r2SCAN on r2SCAN+rVV10 geometries run on fluorinated (-111) facet of m-HfO2 (θ_F = 18.3 nm⁻²), surface Hf atom (bonded to 3 O and 4 F, and to F of the adsorbate; 2.1 Å below the adsorbate-free surface's top heavy atom) beside intact adsorbed BF3, surface concentration Γ = 0.76 nm⁻² (remark: the surface is metastable, as it has a lower form; a bond of the surface opens) finished: Hf Bader charge (ground state) = 2.74 e, Q_Bader of Hf (final state, incl. core-hole charge) = 2.94 e